Ta5N6 (tantalum nitride) (P63/mcm), bismuth on the tantalum site (BiTa), most stable of the symmetry-inequivalent sites / optB86b-vdW on r2SCAN geometries (remark: not checked against measurements) / solution energy (against bulk Bi and bulk Ta): 6.58 eV
VN (vanadium nitride) (P-6m2), iridium at an interstitial site (Ir_i) / optB86b-vdW on r2SCAN geometries (remark: not checked against measurements; it pushes an atom of N off its site) / solution energy (against bulk Ir): 13.20 eV
interstitial Nb in amorphous Ta50N32O18, relaxation started from the biggest holes in the network, averaged over sites / PBEsol on r2SCAN geometries (remark: not checked against measurements; a learned potential made the glass; the glass settled further at some sites) / solution energy (against bulk Nb): 0.11 eV
ZrC (zirconium carbide) (Fm-3m), cadmium on the carbon site (CdC) / optB86b-vdW on r2SCAN geometries (remark: not checked against measurements) / solution energy (against bulk Cd and diamond): 5.01 eV
interstitial La in amorphous ZrSiO4, charge +2, Fermi level at the gap centre, ⟨lowest-energy site⟩ averaged over the simulation cells / HSE06 on r2SCAN geometries (remark: not checked against measurements; a learned potential made the glass; charge or spin leaves the guest in some cells) / solution energy (against a free La atom): -8.76 eV
intermetallic Ru2Al3 (I4/mmm), indium on the ruthenium site (InRu) / PBEsol on r2SCAN geometries (remark: not checked against measurements) / solution energy (against bulk In and bulk Ru): 2.34 eV
interstitial Rh in amorphous Si4O5N2, charge +3, Fermi level at the gap centre, ⟨lowest-energy site⟩ averaged over the simulation cells / r²SCAN (remark: not checked against measurements; a learned potential made the glass) / solution energy (against bulk Rh): 8.75 eV / solution energy (against a free Rh atom): 3.35 eV
Ti2CN (I41/amd), Sn on N's site, an ordered alloy / r²SCAN (remark: not checked against measurements) / solution energy (against bulk Sn and N2): 10.45 eV
TaN (tantalum nitride) (P-62m), germanium on the nitrogen site (GeN), chemical potentials bounded by the elemental phases or spontaneous vacancy formation, competing compounds not considered / RPBE on r2SCAN geometries (remark: not checked against measurements; may not be converged with the cell's size) / solution energy (Ta-rich, Ge from bulk Ge): 4.46 eV / solution energy (N-rich, Ge from bulk Ge): 6.43 eV
intermetallic RhAl (Pm-3m), tungsten on the aluminum site (WAl) / PBEsol on r2SCAN geometries (remark: not checked against measurements) / solution energy (against bulk W and bulk Al): 3.76 eV
interstitial W in amorphous HfO2, charge +1, Fermi level at the gap centre, ⟨lowest-energy site⟩ averaged over the simulation cells / DD-PBE0 on r2SCAN geometries (remark: not checked against measurements; a learned potential made the glass; an electronic state is unsure; the glass settled further in some cells) / solution energy (against a free W atom): -4.12 eV
an extra Zn atom in amorphous MgSiO3, charge +2, Fermi level at mid-gap, mean over cells' lowest sites / r2SCAN+rVV10 on r2SCAN geometries (remark: not checked against measurements; a learned potential made the glass) / solution energy (against bulk Zn): -0.39 eV / solution energy (against a free Zn atom): -2.07 eV
SiOₓ glass (x = 1.5, simulated as Si44O66), one triplet O2 molecule, at the minimum-energy site of one simulation cell, centre 2.82 Å from the closest atom of the guest-free glass, closest contact O···O = 2.83 Å / r2SCAN+rVV10 (remark: not checked against measurements; the glass is a bond-switching model; the search can miss sites where the gas takes an electron or reacts) / solution energy (from the free gas, negative if bound): -0.32 eV / zero-point correction to the solution energy: 0.03 eV
Nb (Im-3m), chlorine at an interstitial site (Cl_i), most favorable position, Cl 6-fold coordinated by Nb, with respect to Cl in gaseous Cl2 / RPBE on rescaled r2SCAN geometries (remark: not checked against measurements) / solution energy (without zero-point energy): 1.41 eV / solution energy (with zero-point energy from r2SCAN): 1.46 eV
intermetallic CoAl (Pm-3m), bromine at an interstitial site (Br_i), lowest-energy site, Br coordinated by 4 Co and 2 Al, Br from HBr with H2 as by-product / r²SCAN (remark: not checked against measurements; run without spin, though r2SCAN would give the crystal moments; the small cell strains the interstitial, raising its energy) / solution energy (without zero-point energy): 11.07 eV / solution energy (with zero-point energy): 11.09 eV
TaSi2 (tantalum silicide) (P6222), vanadium on the tantalum site, chemical potentials bounded by the elemental phases or spontaneous vacancy formation, competing compounds not considered / r²SCAN (remark: not checked against measurements) / solution energy (Ta-rich, V from bulk V): 0.22 eV / solution energy (Si-rich, V from bulk V): -1.16 eV
WN (tungsten nitride) (Pm-3m), one Br atom captured by the N monovacancy, Br coordinated by 4 W and 8 N, vacancy formation energy included, Br referenced to Br2 gas and removed N to elemental N / PBEsol on rescaled r2SCAN geometries (remark: not checked against measurements; the small cell strains the trapped impurity, raising its energy) / solution energy (without zero-point energy): 5.24 eV / solution energy (with zero-point energy from r2SCAN): 5.28 eV
interstitial Ge in amorphous Ta50Si20N30, relaxation started from the biggest holes in the network, averaged over sites / PBEsol on r2SCAN geometries (remark: not checked against measurements; a learned potential made the glass; the glass settled further at some sites) / solution energy (against bulk Ge): 0.64 eV
ZrSi2 (zirconium silicide) (Cmcm), bismuth on the silicon site (BiSi), most stable of the symmetry-inequivalent sites, chemical-potential limits from the pure elements or the onset of spontaneous vacancies, other compounds neglected / optB86b-vdW on r2SCAN geometries (remark: not checked against measurements) / solution energy (Zr-rich, Bi from bulk Bi): 0.83 eV / solution energy (Si-rich, Bi from bulk Bi): 1.83 eV
WC (P-6m2), Os on C's site / RPBE on r2SCAN geometries (remark: not checked against measurements) / solution energy (against bulk Os and diamond): 8.32 eV
IrSi (iridium silicide) (Pnma), copper on the iridium site (CuIr), chemical potentials bounded by the elemental phases or spontaneous vacancy formation, competing compounds not considered / RPBE on r2SCAN geometries (remark: not checked against measurements) / solution energy (Ir-rich, Cu from bulk Cu): 0.70 eV / solution energy (Si-rich, Cu from bulk Cu): -0.63 eV
RhSi (rhodium silicide) (Pnma), antimony on the silicon site (SbSi), chemical potentials bounded by the elemental phases or spontaneous vacancy formation, competing compounds not considered / r²SCAN (remark: not checked against measurements) / solution energy (Rh-rich, Sb from bulk Sb): -0.28 eV / solution energy (Si-rich, Sb from bulk Sb): 1.41 eV
Pd2Si (palladium silicide) (P-62m), antimony at an interstitial site (Sb_i) / r²SCAN (remark: not checked against measurements; a lower, disordered structure isn't counted) / solution energy (against bulk Sb): 1.18 eV
Ta2C (tantalum carbide) (P-3m1), hafnium on the tantalum site (HfTa), chemical potentials bounded by the elemental phases or spontaneous vacancy formation, competing compounds not considered / optB86b-vdW on r2SCAN geometries (remark: not checked against measurements) / solution energy (Ta-rich, Hf from bulk Hf): -0.01 eV / solution energy (C-rich, Hf from bulk Hf): -1.01 eV